formula; case; method; remark; result
Pmc21 MgZnO2 doped with 1.3×10^21 cm^-3 W on Zn sites (6.25% substitution); ordered alloy, periodic array of neutral dopants, at the undoped r2SCAN lattice, site symmetry 1, no spin-orbit coupling; DFT-r2SCAN; "not checked against measurements; another form is close in energy, and other methods may prefer it"; "theoretical band-centre energy of the second-lowest majority-spin gap-state band, referenced to the VBM 2.44 eV; theoretical bottom of the second-lowest majority-spin impurity band in the gap above the valence band edge 2.43 eV; theoretical top of the second-lowest majority-spin impurity band in the band gap, measured from the valence-band maximum 2.46 eV; band filling of the second-lowest majority-channel impurity band inside the gap 100 %; W projection of the second majority-spin impurity band up from the bottom of the gap 67 %; percentage of the second-lowest-energy majority-spin dopant-induced gap band residing on atoms next to tungsten 16 %"
HfS2 (P-3m1) with 11.1% of the Hf sites occupied by V (1.7×10²¹ cm⁻³); layered bulk crystal, periodic neutral dopants, pristine r2SCAN+rVV10 cell, no SOC; TASK on r2SCAN+rVV10 geometries; not checked against measurements; "theoretical band-centre energy of the second-lowest majority-spin gap-state band, referenced to the VBM 0.61 eV; theoretical bottom of the second-lowest majority-spin impurity band in the gap above the valence band edge 0.53 eV; theoretical top of the second-lowest majority-spin impurity band in the band gap, measured from the valence-band maximum 0.63 eV; band filling of the second-lowest majority-channel impurity band inside the gap 0.0 %; V projection of the second majority-spin impurity band up from the bottom of the gap 81 %; percentage of the second-lowest-energy majority-spin dopant-induced gap band residing on atoms next to vanadium 10 %"